First-principles data

rhombohedral Sr2CaSn6N6 (R-3), carriers: holes by HSE06 with spin-orbit coupling where it matters, averaged at 300 K, over all directions -> average effective mass of holes with the HSE06 hybrid functional 0.57 m0
γ-GeSe (P63mc), carriers: holes by HSE06 with spin-orbit coupling where it matters, averaged at 300 K, over all directions -> average effective mass of holes with the HSE06 hybrid functional 0.49 m0
rhombohedral WAs2Te2 (R3m) by HSE06 with spin-orbit coupling where it matters, averaged at 300 K, over all directions -> average effective mass of holes with the HSE06 hybrid functional 0.74 m0
Sr5CaPb2O8 (I-42m), carriers: holes by HSE06 with spin-orbit coupling where it matters, averaged at 300 K, over all directions -> average effective mass of holes with the HSE06 hybrid functional 0.29 m0